formula; symmetry; system; functional; remark; result
amorphous oxide of In and Zn in the atomic ratio 1:2; -; In atom (bonded to 5 O at 2.07 to 2.22 Å), sample 6, generated by quenching, no defect introduced; r2SCAN; "such values missed their lab check, which had only other elements; a learned potential made the glass"; "quadrupole coupling C_Q of ¹¹⁵In 376 MHz; field-gradient asymmetry η 0.23"
amorphous oxide of In and Zn in the atomic ratio 5:1; -; "O atom (bonded to 2 In and 2 Zn; 3.99 Å from the defect) at an O vacancy (charge +2; the missing O was bonded to 3 In and 1 Zn; nearest metals Zn at 2.1 Å, In at 2.4 Å, In at 2.5 Å, In at 2.6 Å and In at 3.1 Å)"; r2SCAN; "such values missed their lab check; a learned potential made the glass"; "quadrupole coupling C_Q of ¹⁷O 1.34 MHz; field-gradient asymmetry η 0.86"
reaction Ni(tmeda)Cl2(g) + 2 [Al(CH3)2Cl]2(g) → NiAl(s) + 3 Al(CH3)Cl2(g) + tmeda(g) + 5 CH3(g); -; tmeda: tetramethylethylenediamine; ωB97M(2) with measured sublimation enthalpies and rev-vdW-DF2's formation energy of the solid; the same calculation in ωB97M-V missed its lab check; reaction enthalpy at 298 K 9.67 eV
amorphous oxide of In and Zn in the atomic ratio 1:3; -; "O atom (bonded to 1 In and 3 Zn; 3.27 Å from the defect) at an O vacancy with one H 3.5 Å away (charge -1; as H on metal; the missing O was bonded to 1 In and 3 Zn; the metals nearest to the vacant site are Zn at 1.5 Å, Zn at 2.0 Å, Zn at 2.1 Å, In at 2.1 Å and In at 3.5 Å)"; r2SCAN; "such values missed their lab check; a learned potential made the glass; it may ionize in a larger cell; metals trap two of the electrons, and in HSE06 such forms are almost never as stable as charge +1"; "quadrupole coupling C_Q of ¹⁷O 2.97 MHz; field-gradient asymmetry η 0.89"
3-monolayer MoSe2 film with AbA–BcB–CaC stacking order; -; atomic planes listed from the bottom, A/B/C for anions and a/b/c for cations; optB86b-vdW; "not checked against measurements; sensitive to the choice of valence shells"; interlayer binding energy (per interface) 24.95 meV/Å²
the reaction cyclo[CH(CH3)CH2CH2CH2CH2]* → cyclo[C(CH3)CH2CH2CH2CH2]* + H* on Rh(100); -; -; harmonic transition-state theory on RPBE//rev-vdW-DF2; -; "log10 of the backward rate constant in s⁻¹ (300 °C, per site at unit coverages) 8.2; log10 of the reaction probability per collision from the gas (300 °C) -14.8"
conversion of adsorbed Ir(acac)(CO)2 into Ir(CH3C(O)CC(CH3)O)(CO)2* and H* on Ir(211) pre-covered with 7.7 CO species nm⁻²; -; 1.82 nm² cell, acac: acetylacetonate; harmonic transition-state theory on optB88-vdW//rev-vdW-DF2; "the same calculation in rev-vdW-DF2 missed its lab check on clean surfaces' barriers; an adsorbed state may be short-lived; it may split as it lands; the barrier may be far too high, as the path may not begin at the reactant's lowest pose; may be too fast, as any rise to the separated fragments isn't counted"; "log10 of the forward rate constant in s⁻¹ (200 °C) 6.3; log10 of the forward rate constant in s⁻¹ (300 °C) 7.4; log10 of the forward rate constant in s⁻¹ (400 °C) 8.3"
surface reaction CH3CH2CH2CH_ads → CH3CH2CH2C_ads + H_ads on tetragonal MoSi2(110) terminated by both Mo and Si atoms; -; -; harmonic transition-state theory on RPBE//rev-vdW-DF2; -; "log10 of the forward rate constant in s⁻¹ (200 °C) 10.9; log10 of the forward rate constant in s⁻¹ (300 °C) 11.3; log10 of the forward rate constant in s⁻¹ (400 °C) 11.6; log10 of the backward rate constant in s⁻¹ (300 °C, per site at unit coverages) 8.2"
In-Ga-Zn oxide (amorphous, 4:1:1 metal atomic ratio); -; "O atom (bonded to 4 In; 3.88 Å from the defect) at an O vacancy with one H 2.6 Å away (charge -1; as H on metal; the missing O was bonded to 3 In and 1 Zn; the metals nearest to the vacant site are Ga at 1.7 Å, In at 1.7 Å, In at 2.5 Å, In at 2.9 Å and Zn at 3.2 Å)"; LAK on r2SCAN geometries; "such values missed their lab check; a learned potential made the glass; metals trap two of the electrons, and in HSE06 such forms are almost never as stable as charge +1"; quadrupole coupling C_Q of ¹⁷O -2.47 MHz
the aqueous cleavage of the Si-Br bond of Si(SiH3)3-Br (a cluster model of silicon after a halogen's etch) by water; -; 4 further explicit waters, in pure water, an alternative to the lowest path found, direct path with no adduct; ωB97M-V/C-PCM//B3LYP-D4; "this method missed its lab check; rough, as a constrained structure stands in for a saddle"; Gibbs energy barrier at 25 °C (largest rise from the reactants or any minimum reached first) 39.8 kJ/mol
Sn(NMe2)4 adsorbed on a free monolayer of h-BN; -; molecularly adsorbed at 0.74 per nm²; HSE06-D3//r2SCAN+rVV10; not checked against measurements; adsorption energy (negative if bound) -0.71 eV
amorphous oxide of In and Zn in the atomic ratio 2:1; -; "O atom (bonded to 3 In and 1 Zn; 3.15 Å from the defect) at interstitial H (charge +1; as a hydroxyl; nearest metals Zn at 2.4 Å, In at 2.6 Å, In at 2.8 Å, In at 2.8 Å and In at 3.4 Å)"; LAK on r2SCAN geometries; "such values missed their lab check; a learned potential made the glass; includes a lasting rearrangement of the glass"; quadrupole coupling C_Q of ¹⁷O -3.08 MHz
decomposition of surface-bound Si3H8 to surface-bound SiH3SiH2SiH2 and H on Si-terminated CoSi2(111) bearing a Cp precoverage of 4.0 per nm²; -; periodic surface cell of 1.49 square nanometres; rev-vdW-DF2; "this method missed its lab check on clean surfaces' barriers; the layer has a lower arrangement that the search missed"; "activation barrier from the adsorbed reactant 1.27 eV; energy of the transition state relative to the gas-phase reactant 0.67 eV"
Al(N(CH3)2)2(acac) adsorbed on Al-terminated Ni2Al3(10-11); -; acac: acetylacetonate; RPBE//rev-vdW-DF2; the same calculation in rev-vdW-DF2 missed its lab check; "adsorption energy (negative if bound) -1.21 eV; formation energy (against Al(s), CH4(g), H2O(g), NH3(g) and H2(g)) 7.66 eV"
the aqueous oxidation of the Si-H bond of Si(SiH3)3-H (a cluster model of silicon) by H2O2; -; 1 further explicit water, etchant at 1 mol/L, an alternative to the lowest path found, one-step oxidation; ωB97M-V/C-PCM//B3LYP-D4; "this method missed its lab check; a closed shell was kept, though an open one is lower; probably too high, as this functional overestimates saddles with a long O-O bond"; Gibbs energy barrier at 25 °C (largest rise from the reactants or any minimum reached first) 192.7 kJ/mol
c-Si; -; Pt(Si)-B(Si) pair, ground-state configuration in each charge state; r2SCAN; -; "relaxation volume (charge 0) -20.2 Å³; slope of the formation energy with tensile biaxial strain in the (001) plane (charge 0) 155 meV/%; slope of the formation energy with tensile strain under uniaxial stress along [110] (charge 0, minimum over orientations) 46 meV/%; slope of the formation energy with tensile strain under uniaxial stress along [110] (charge 0, maximum over orientations) 99 meV/%"
single Ir atom adsorbed at the B step edge (triangular microfacet) of Pd(111); -; -; transition-state theory on PBEsol; "the same calculation in r2SCAN+rVV10 missed its lab check on barriers; the adatom is metastable, as it's lower once it enters or rearranges the surface; the prefactor is assumed, and may be tenfold off; only a scale, as the barrier is under 3 kT"; "rate per path of descending the step by exchange (25 °C) 9.5e+11 s⁻¹; rate per path of descending the step by exchange (100 °C) 1.1e+12 s⁻¹; rate per path of descending the step by exchange (250 °C) 1.3e+12 s⁻¹; rate per path of descending the step by exchange (400 °C) 1.5e+12 s⁻¹"
wurtzite GaN; P63mc; Na(Ga) defect, charge +1, C3v symmetry, local vibrational mode: the highest of 3, 2-fold degenerate, in a phonon gap; PBEsol at r2SCAN's lattice; "its lab check passed, but had no case like this; the ground state's spin is unsure"; harmonic wavenumber 464 cm-1
amorphous oxide of In and Ga in the atomic ratio 2:1; -; "In atom (bonded to 6 O; 3.87 Å from the defect) at an O vacancy holding one H (charge -1; as H on metal; the missing O was bonded to 2 In and 2 Ga; nearest metals In at 1.6 Å, In at 2.0 Å, Ga at 2.2 Å, Ga at 3.0 Å and Ga at 3.3 Å)"; LAK on r2SCAN geometries; "such values missed their lab check, which had only other elements; a learned potential made the glass; it may ionize in a larger cell; metals trap two of the electrons, and in HSE06 such forms are almost never as stable as charge +1; includes a lasting rearrangement of the glass"; quadrupole coupling C_Q of ¹¹⁵In 216 MHz
ZnTe; F-43m; in tension along [110], other stresses relaxed; r2SCAN; -; "transverse strain (along [001], at 15% tensile strain) -9.0 %; transverse strain (along [001], at 17.5% tensile strain) -10.7 %; transverse strain (along [001], at 20% tensile strain) -12.4 %; transverse strain (along [001], at 22.5% tensile strain) -14.3 %; transverse strain (along [001], at 25% tensile strain) -16.0 %; transverse strain (along [001], at 27.5% tensile strain) -17.6 %"
α-cristobalite SiO2(101) with a single-silanol density of 4.9 nm⁻²; -; "band of the symmetric Si-C stretch of CH3 bonded to Si (mixed with the symmetric Si-O stretch of O bonded to two Si; one mode per cell) at the reacting site before the step O-SiMe3* + SiH(NMe2)3 → O-SiH(NMe2)2* + SiMe3(NMe2) (earlier: SiMe3(NMe2) binds at O-H and loses NMe2 as HNMe2), slab model with a cell area of 1.6 nm²"; PBEsol; -; mean length of the stretching bonds 1.864 Å
rock salt AlN with Mg on 6.25% of the cation sites and Mo on 2.08% of the cation sites; -; stress-free, one quasi-random Al44Mg3MoN48 cell; r2SCAN+rVV10; -; volume per cation site 16.72 Å³
reaction Al(Cp)* → Al* + (Cp)* on Al/Ru-terminated RuAl(110); -; -; harmonic transition-state theory on rev-vdW-DF2; this method missed its lab check on barriers; "log10 of the backward rate constant in s⁻¹ (300 °C, per site at unit coverages) 7.7; log10 of the reaction probability per collision from the gas (300 °C) 0.0"
Ni2Si; Pnma; interstitial Br, Br takes a site of Si and pushes that atom out, under 1 bar of Br2, if no compound forms; RPBE on rescaled r2SCAN geometries; "not checked against measurements; the whole cell distorts with the interstitial, so it may depend much on the cell's size; the small cell strains the interstitial, raising its energy"; "log10 of the solubility in Br atoms per host atom (100 °C) -100.7; log10 of the solubility in Br atoms per host atom (400 °C) -57.9; log10 of the solubility in Br atoms per host atom (800 °C) -38.0"
monoclinic ZrO2; P21/c; O(i)-Ti(Zr) pair, charge -1, spin 1/2, about C1 symmetry, nucleus: Zr with 7 O at 2.06 to 2.28 Å, 3.2 Å from the atom with the most spin; PBEsol on HSE06 geometries; "this charge is never the stable one; the isotropic part is numerically unsure by about 3 MHz; the isotropic part lacks core polarization"; isotropic ⁹¹Zr hyperfine coupling a 6.06 MHz
In-Ga-Zn oxide (amorphous, 1:1:4 metal atomic ratio); -; O atom (bonded to 2 In and 2 Zn at 1.99 to 2.40 Å), sample 6, generated by quenching, no defect introduced; r2SCAN; "such values missed their lab check; a learned potential made the glass"; "quadrupole coupling C_Q of ¹⁷O -2.45 MHz; field-gradient asymmetry η 0.11"
pristine Mo(110); -; "band of the C-H stretch of CH3 bonded to N (the lower in wavenumber of 2 such; 2 modes per cell) at the reacting site before the step NMe2* → MeN=CH2* + H* (earlier: NMe2 is adsorbed alone), slab model with a cell area of 1.1 nm²"; r2SCAN+rVV10; -; "mean length of the stretching bonds 1.105 Å; Cartesian force constant between the bond's two atoms (along the bond) 25.7 eV/Å²"
H interstitial near the o-HfO2(100)/a-Al2O3 interface; -; host a-Al2O3, depth from interface 1: 0.2 Å, bonded neighbors: 1 O at q = +1, 2 Al at q = -1; HISS; "one site in one model; its depth differs with its charge; the same calculation in HSE06 missed its lab check"; transition level above valence band of orthorhombic HfO2 (+1/-1) 4.70 eV
In-Ga-Zn oxide (amorphous, 2:1:3 metal atomic ratio); -; "O atom (bonded to 1 In, 1 Ga and 2 Zn; to 1 In, 1 Ga and 1 Zn without the defect; 2.69 Å from the defect) at interstitial H (charge -1; as a hydroxyl; nearest metals Ga at 2.3 Å, Zn at 2.6 Å, Ga at 2.6 Å, In at 2.8 Å and In at 2.8 Å)"; r2SCAN; "not checked against measurements; a learned potential made the glass; metals trap two of the electrons, and in HSE06 such forms are almost never as stable as charge +1; includes a lasting rearrangement of the glass; without the cell's charged background, about 0.2 eV higher per unit of positive charge; with the core hole its sign may differ"; "initial-state O 1s binding-energy shift (relative to its element's mean in the defect-free film) 0.21 eV; initial-state O 1s binding-energy shift (relative to the same atom without the defect) 0.58 eV"
TaOClBr monolayer, NbOI2 structure type, alternately Cl- and Br-bridged, dimerized across Cl; -; structure relaxed starting from a polar configuration; HSE06 on r2SCAN+rVV10 geometries; "not checked against measurements; it has no polar well; another form is lower than the polar one"; calculated band gap 1.9 eV
gas-phase ion-pair formation e⁻ + ZrPh(OMe)3 → Zr(OMe)3⁺ + Ph⁻ + e⁻; -; -; B2GP-PLYP-D3(BJ)//ωB97X-D3(BJ); not checked against measurements; thermochemical threshold energy at 0 K 8.38 eV
tetragonal SrTiO3; I4/mcm; Ag on Ti's site, charge -2, spin 1/2, about Ci symmetry, nucleus: Ag with 6 O at 2.07 to 2.24 Å, part of the defect and with the most spin; DD-PBE0 on HSE06 geometries; some of the distortion may be the host's own; net spin on the atom (in its Voronoi cell) 0.529 electrons